First-principles data

Crystal	Space group	System	Method	Remark	Result
Ni substituting for Mo at the tetragonal MoSi2(110)/Ti-terminated TiN(111) coincidence interface	-	area per solute 0.71 nm², supercell with 4:9 surface cells, rotation angle 0.1°, in-plane strains in TiN of 0.9% and 0.6%	DFT-r2SCAN	not checked against measurements; an idealized interface, with no sites tried inside the TiN	lowest segregation energy, referenced to a substitutional site in bulk MoSi2 (negative values favour segregation) -2.30 eV
AlN(10-10) with each topmost Al capped by one OH and each topmost N by one H	-	etch step *Al + *NH + HF(g) + HF(g) → *Al-F + *NH-H + HF(g) (HF splitting its H-F bond over Al and NH, with a second HF as the proton's relay), 0.93 nm² supercell	r2SCAN+rVV10	the surface is metastable, as it has a lower form	ΔZPE for co-adsorption of both molecules prior to reaction 0.14 eV
NbAl3	I4/mmm	D022 structure, under a constant hydrostatic pressure of 8 GPa, in tension along [001], other stresses relaxed, stress and strain counted from the hydrostatic state	DFT-PBEsol	-	σ_true (tension, ε = 15%) 33.3 GPa; σ_true (tension, ε = 17.5%) 36.0 GPa
hydroxylated m-HfO2(-111) with 2.3 terminal and 2.3 bridging OH groups per nm²	-	band of the bend of OH bonded to two Hf (the lower in wavenumber of 2 such; 2 modes per cell) at the reacting site before the step O-H* + SiH3(NSi2H6) → O-SiH3* + disilazane, 1.3 nm² supercell	DFT-PBEsol	not checked against measurements	absolute IR intensity A per cell (E-field perpendicular to the surface) 43 km/mol
Cl in place of Si at the Σ3 (112)[1-10] symmetric tilt boundary of CaF2-structure CoSi2	-	solute swapped for a Si atom 1.0 Å from the plane of the boundary, one per 1.04 nm² of boundary area	DFT-r2SCAN	not checked against measurements	segregation energy from substitutional solution in the CoSi2 bulk (negative when the solute is bound) -0.49 eV
ZnTe	F-43m	Co on Zn's site, net spin 3 μB at charge 0 and 2 μB at charge -1	DD-r2SCAN	such values missed their lab check	photon energy of vertical emission on electron capture at charge 0, if radiative 0.70 eV; vertical excitation energy from the defect level to the CBM, initial charge state -1 1.02 eV; vertical transition energy for radiative hole capture, initial charge state -1 1.47 eV; vertical optical ionization energy, hole to the valence band, initial charge state 0 1.79 eV
the reaction Si2Cl6* → SiCl2SiCl3* + Cl* on Si-terminated C54-TiSi2(111) precovered with 3.7 N(CH3)2 per nm²	-	1.36 nm² cell	rev-vdW-DF2	the barrier may be too low, as DFT didn't follow the whole path	TS Si···Cl distance (bond cleavage) 3.03 angstrom; absolute value of the transition-state imaginary frequency, frozen slab 19 cm-1; Bader charge on the adsorbate in the transition state (net) -1.07 e; zero-point energy contribution to the forward activation barrier -0.06 eV
Si-O bond breaking by F⁻(aq) in SiO2 modeled as a SiF3-OSi(OH)3 cluster	-	A-type (associative) path, +1 explicit H2O, 1 M etchant	ωB97M-V/SMD//B3LYP-D4	this method missed its lab check; with so few waters the barrier may be far off	Gibbs free energy barrier at 25 °C (largest rise from the reactants or any preceding minimum) 70.4 kJ/mol; log10(k_Eyring/s⁻¹) per bond at 25 °C with 1 mol/L etchant 0.5
α-Al2O3	R-3c	C on Al's site next to C on Al's site, charge +4, Ci symmetry, local vibrational mode: the highest of 6, shared by the defect's C and C	DFT-r2SCAN	its lab check passed, but had no case like this	harmonic frequency 1499 cm-1; wavenumber ν̃ in the harmonic approximation with both defect C atoms labelled with C-13 instead of C-12 1457 cm-1
H2O* → OH* + H* on Ru(0001) already carrying 9.8 × 10¹⁴ CO/cm²	-	1.02 nm² surface supercell	harmonic transition-state theory on r2SCAN+rVV10//rev-vdW-DF2	the same calculation in rev-vdW-DF2 missed its lab check on clean surfaces' barriers; any barrier to entering the layer is left out	log10 of the reactive uptake coefficient at 300 °C, excluding site blocking by the layer -4.2
zinc blende GaAs	F-43m	defect pair of a substitutional Se impurity at the As site and the Ga vacancy, charge -1, spin 1/2, about Cs symmetry, nucleus: As with 4 Ga at 2.45 to 2.47 Å, 4.16 Å from the atom with the most spin, mean of 2 alike	DD-PBE0 on HSE06 geometries	probably depends on the cell's size; rough, as it's sensitive to the k-mesh	quadrupole coupling constant e²qQ/h of ⁷⁵As 10.0 MHz
α-quartz SiO2	P3_221	substitutional Te impurity at the O site, charge +1, spin 1/2, about C1 symmetry, nucleus: O with 2 Si at 1.60 to 1.62 Å, 3.07 Å from the atom with the most spin	r2SCAN on HSE06 geometries	-	eQV_zz/h at the ¹⁷O nucleus -4.73 MHz; local spin population from Voronoi analysis 0.026 electrons
amorphous In-Ga-Zn oxide (In:Ga:Zn = 1:4:1)	-	Ga atom (bonded to 4 O; 2.85 Å from the defect) at interstitial H (charge +1; as a hydroxyl; nearest metals Ga at 2.4 Å, In at 2.8 Å, Ga at 2.8 Å, Ga at 3.0 Å and In at 3.1 Å)	DFT-r2SCAN	such values missed their lab check; a learned potential made the glass; the sign means little, as η is near 1	⁷¹Ga quadrupolar coupling constant C_Q 9.2 MHz; ηQ 0.93
C	Fd-3m	substitutional Ir impurity, q = -1, defect density 1×10²⁰ cm⁻³, RTA at 300 K, without phonon-carrier scattering	r2SCAN + T-matrix and Boltzmann transport	this method missed its lab check on dopants that give free carriers	50% accumulation frequency of the lattice thermal conductivity 14 THz; phonon mean free path Λ corresponding to a normalized cumulative thermal conductivity of 50% 84 nm
clean NiSi(010) surface (indexed in Pnma with b as the shortest axis)	-	surface Ni atom (bonded to 6 Si, and to Ru of the adsorbate; 1.3 Å below the adsorbate-free surface's top heavy atom) beside intact adsorbed Ru(EtCp)2, surface coverage 0.44 nm⁻²	r2SCAN ΔSCF on r2SCAN+rVV10 geometries	its lab check passed, but had no case like this; the thin slab distorts; the surface is metastable, as it has a lower form; partly dissociated, with a bond stretched by over 18%	binding energy offset of the nickel 2p3/2 photoemission peak from the substrate's own peak -0.35 eV; ΔBE_initial(Ni 2p3/2) vs. substrate peak -0.25 eV; relaxation contribution to the Ni 2p3/2 chemical shift with respect to the substrate peak -0.10 eV
amorphous InGaZnO4 of low density (4.75 g/cm³)	-	O atom (of a hydroxyl; neighbours Ga at 1.88 Å (which has 4 O), In at 2.14 Å (4 O); H at 0.967 Å; 0.97 Å from the defect) at two interstitial H from a split H2 (charge 0; as one H on metal and a hydroxyl; the metals nearest to either H are Zn at 1.9 Å, In at 1.9 Å, Ga at 2.4 Å, In at 2.5 Å and Zn at 3.2 Å)	LAK on r2SCAN geometries	such values missed their lab check; a learned potential made the glass	¹⁷O quadrupolar coupling constant C_Q 7.36 MHz; ηQ 0.84
Pt2 Si1	I4/mmm	free-standing (112) slab, 0.61 nm thick,, 3 atomic layers thick, [11-1] transport direction, T = 300 K	PBEsol + non-self-consistent spin-orbit coupling on rescaled r2SCAN geometries	not checked against measurements	G_ball/W (ΔEF = -0.2 eV) 4.84 G₀/nm; G_ball/W (ΔEF = -0.1 eV) 4.80 G₀/nm; G_ball/W (ΔEF = +0.1 eV) 5.96 G₀/nm; G_ball/W (ΔEF = +0.2 eV) 6.60 G₀/nm
tetragonal GeO2	-	defect pair of a substitutional Si impurity at the Ge site and interstitial H, charge +1, Cs symmetry, atom: the defect's H, with 1 O as neighbours	DFT-r2SCAN	-	on-site force constant along the stiffest axis (all other atoms fixed) 38.8 eV/Å²; on-site IFC (intermediate axis, other atoms fixed) 5.64 eV/Å²; self-force constant along the softest principal axis with the rest of the lattice frozen 3.08 eV/Å²; harmonic zero-point energy difference (H minus D) 95 meV
buckled-dimer Si0.5Ge0.5(100)p(2×2) surface without adsorbates	-	surface Si atom (bonded to H, Si and 2 Ge; 0.5 Å below the adsorbate-free surface's top heavy atom) beside reacted AsH3 (split into AsH2 (on Si) and H (on Si)), surface coverage 0.82 nm⁻²	HSE06 ΔSCF on r2SCAN+rVV10 geometries	its lab check passed, but had no case like this; one random arrangement of the alloy; other products may be lower	EB(Si 2p3/2) (adsorbate-free surface E_vac = 0, calibrated to one experimental line) 104.39 eV; binding energy offset of the silicon 2p3/2 photoemission peak from the substrate's own peak 0.17 eV
GaN capped with SiO2 on its polar surfaces	-	Ga dangling bond (backed by three N) with Si in place of the Ga (charge +2; 1.3 Å into the GaN from the interface at the Ga face (0001) of GaN; nearest its centre are Si at 0.0 Å, N at 1.7 Å and N at 1.7 Å) in a stack	PBEsol on HSE06 geometries	atoms' shifts narrowly missed their lab check; one small model of the interface	mean initial-state N 1s core-level shift (CLS) in binding energy due to the defect for 3 atoms at 1.7 Å from its centre 1.61 eV; change in initial-state N 1s binding energy caused by the defect at one atom 2.7 Å from its centre 1.20 eV; change in initial-state Ga 2p binding energy caused by the defect at one atom 2.8 Å from its centre 1.22 eV; mean initial-state Ga 2p core-level shift (CLS) in binding energy due to the defect for 2 atoms at 2.9 Å from its centre 1.24 eV; defect-induced ΔEB(Ga 2p) (initial state, one atom 3.2 Å from the defect center, 3rd highest of 3 distinct values there) 1.01 eV; defect-induced initial-state Ga 2p core-level shift averaged over 2 atoms at 3.2 Å from the defect centre, 2nd highest of the 3 groups at that distance 1.08 eV
Al3 Ni2	P-3m1	substitutional Ca impurity at the Al site, lowest-energy inequivalent site, rich limits bounded by the elemental phases or spontaneous vacancy formation, competing compounds not considered	DFT-r2SCAN	not checked against measurements	defect formation energy of dissolved Ca, Ni-rich chemical potentials, bulk Ca reference 1.57 eV; defect formation energy of dissolved Ca, Al-rich chemical potentials, bulk Ca reference 2.63 eV
N1 Ta2	P-31m	Zn diffusion by exchange with a vacancy, substituting for Ta, as a complex with a vacant Ta site	RPBE on r2SCAN geometries	the same calculation in r2SCAN missed its lab check	activation energy for diffusion with a frozen-in vacancy concentration 3.18 eV
wurtzite GaN	P6_3mc	substitutional Tc impurity at the Ga site, charge +2, spin 1, about C3v symmetry, nucleus: Tc with 4 N at 1.90 to 1.92 Å, part of the defect and with the most spin	DD-PBE0 on HSE06 geometries	not checked against measurements	CQ(⁹⁹Tc) -3.21 MHz
indium gallium oxide (amorphous, 2 In per 1 Ga)	-	Ga atom (with a share of the trapped electrons; neighbours O at 1.86, 1.88 and 1.89 Å; nearest metal In at 2.86 Å; 1.56 Å from the defect) at an O vacancy (charge 0; the missing O was bonded to 2 In and 1 Ga; nearest metals Ga at 1.6 Å, In at 1.9 Å, In at 2.6 Å, Ga at 3.1 Å and In at 3.6 Å)	DFT-r2SCAN	such values missed their lab check; a learned potential made the glass	⁷¹Ga quadrupolar coupling constant C_Q -9.1 MHz; ηQ 0.21
zinc blende BN	-	defect pair of a substitutional C impurity at the B site and interstitial H, spin-1/2 center with charge -1, near-Cs symmetry	PBEsol on HSE06 geometries	this charge is never the stable one	total spin-up minus spin-down population of the B atoms 0.25 electrons; total spin-up minus spin-down population of the C atoms 0.34 electrons; total spin-up minus spin-down population of the H atoms 0.02 electrons; total spin-up minus spin-down population of the N atoms 0.40 electrons
a 5-atom Fe cluster on bare TaC(100)	-	unreacted with the surface	r2SCAN+rVV10	this method missed its lab check; its magnetic state differs between methods	ΔE(upright or heaped − flat-lying) -0.16 eV
polar orthorhombic (Pca21) HfO2 with Mg on 3.12% of the cation sites, compensating vacancies on 1.56% of the O sites and uncompensated vacancies on 3.12% of the O sites	-	stress-free, one quasi-random Hf31MgO61 cell, single domain, axis 1 the long one and 3 along the polarization as counted from fluorite	r2SCAN+rVV10	not checked against measurements	piezoelectric modulus d33 -2.7 pm/V; piezoelectric modulus d31 -2.2 pm/V; piezoelectric modulus d32 -1.7 pm/V; piezoelectric modulus d15 -2.5 pm/V; piezoelectric modulus d24 6.6 pm/V; d33,f with in-plane substrate clamping, along c -3.90 pm/V
a single Ru adatom at a B step (with a triangular microfacet) of Au(111)	-	-	transition-state theory on r2SCAN+rVV10	this method missed its lab check on barriers; the adatom is metastable, as it's lower once it enters or rearranges the surface	ledge-diffusion hop rate per path along the step bottom at 25 °C 420 s⁻¹; ledge-diffusion hop rate per path along the step bottom at 100 °C 39000 s⁻¹; ledge-diffusion hop rate per path along the step bottom at 250 °C 6.9e+06 s⁻¹; ledge-diffusion hop rate per path along the step bottom at 400 °C 1.2e+08 s⁻¹
bare Pt(111) surface	-	ordered monolayer of the phosphonic acid C12H11O3P (R-PO(OH)2 → RPO3H* + ½ H2, R = biphenyl-4-yl), grafting density 5 molecules/nm², 2 per simulation cell	optB88-vdW on rev-vdW-DF2 geometries	not checked against measurements; includes a rearrangement of the surface	ΔE_rxn per molecule (vs uncoated surface + gas, negative if favourable) -1.82 eV
A-type La2O3	-	substitutional Ni impurity at the La site, μ_tot(q = +3) = 6 μB, μ_tot(q = +2) = 5 μB	DFT-HSE06	the same atoms are lower as another defect; the spin is unsure	generalised configuration coordinate offset ΔQ between the +3 and +2 charge states 3.42 amu^½ Å; maximum ionic displacement between the +3 and +2 charge states 0.16 angstrom
N2 O1 Si2	-	O primary knock-on atom (PKA), sinoite structure, c < b < a, PKA bonded to 2 Si, 200-atom supercell, 0 K, recoil along [-0.18 0.26 1], 61° from the direction to a bonded neighbor, impact parameter 1.3 Å with the N atom 2.5 Å ahead, single trajectory, PKA energy 18.8 eV	DFT-r2SCAN	not checked against measurements	maximum potential energy along the trajectory relative to the perfect crystal 15.63 eV
β-Si3N4(10-10) with 4.5 NH2 and 4.5 NH per nm²	-	etch step (*N)3Si(NH2) + HF(g) + NH3(g) → (*N)3SiF + NH3(g) + NH3(g) (HF replacing NH2, with NH3 as the proton's relay), 1.32 nm² cell	transition-state theory on HSE06-D3(BJ)//r2SCAN+rVV10	r2SCAN+rVV10 missed its lab check on barriers	log10 k (k in s⁻¹, reaction from the adsorbed state, 25 °C) -1.4; log10 k (k in s⁻¹, reaction from the adsorbed state, 250 °C) 5.3; log10 k (k in s⁻¹, reaction from the adsorbed state, 600 °C) 9.0